We ran PET-OMat-S (machine-learned potential) on Ru3Ga (space group I4/mmm) and found that its ΔE$_f$ is 0.02 eV atom⁻¹. When SnGeSi2O8 (space group P3) (+0.8% biaxial strain in the (0001) plane) is calculated with DFT-r2SCAN, the strain along the (0001) plane normal is -0.247 %. We ran GFN1-xTB (tight binding) on InGa$_3$N$_3$Sb (space group Pmm2, #25) (uniaxial [100] strain of -0.8%) and found that its volume is 15.9 Å^3/atom. When ordered W$_{0.5}$Mo$_{0.5}$Se$_{0.5}$Te$_{1.5}$ (space group P3m1, #156) (+1.2% (0001) biaxial strain) is calculated with rev-vdW-DF2, the strain along the (0001) plane normal is -0.598 %.